First-principles data

orthorhombic MnBiS2Cl (No. 62), (010) surface plane, 3.8 Å thick; LDA (remark: not the ground state; doubtful: it includes the strain energy of another functional's geometry); surface energy: 0.49 J/m²
trigonal La3Bi2Te (No. 164); r2SCAN+SOC; density of states within about 0.4 eV of the Fermi level: 0.410 states/eV per atom
orthorhombic Hg2ZnS3 (No. 36); PET-OMat-S (machine-learned potential); energy of formation: -0.35 eV per atom
tetragonal Li2Mg2BiAs (No. 115); LDA; shear modulus (Hill average): 30.59 GPa; Young's modulus (Hill average): 74.32 GPa; elastic constant C11: 86.47 GPa; elastic constant C12: 17.45 GPa